First-principles data

| formula | symmetry | case | theory | remark | smallest-magnitude principal value of the ¹¹B hyperfine tensor [MHz] | intermediate-magnitude principal value of the ¹¹B hyperfine tensor [MHz] | boron-11 HFC principal value (largest in magnitude) [MHz] | core polarisation term of the ¹¹B isotropic HFCC [MHz] |
|---|---|---|---|---|---|---|---|---|
| BN (boron nitride) | F-43m, no. 216 | Si_B-V_B, charge -1, spin 1/2, about Cs symmetry, nucleus: B with 4 N at 1.52 to 1.58 Å, 1.52 Å from the atom with the most spin, mean of 2 alike | HSE06 hybrid DFT | in a test radical the isotropic part was over 25% off the all-electron value | -14.4 | -23.3 | -24.1 | 2.22 |